| Formula | Space group | System | Functional | EA [eV] |
|---|---|---|---|---|
| CdI2-type HfS2 | - | two-dimensional (2D) nanosheet, 3 layers | PBE+D3(BJ) | 5.21 |
| Pb4SnSe5(11-20) slab | No. 166 | 4.3 Å film | PBEsol | 3.33 |
| ilmenite-type ZnSnO3 | R-3 | (0001) surface, 9.4 Å film | PBEsol | 4.83 |
| GaAl3N3P(11-20) slab | No. 156 | 5.0 Å film | revPBE | 3.73 |
| SiO2 | - | film, in (110) orientation,, about 12 Å thick, with S for the outermost O | PBEsol+D3(BJ) | 3.97 |
| MgSiN2(11-20) slab | No. 160 | 9.2 Å film | HSE06@PBE | 2.74 |
| HfZr2TiO8 | Cmmm | (010) surface, 6.8 Å film | PBE | 3.87 |
| GaSe | - | two-dimensional (2D) nanosheet | PBEsol | 3.90 |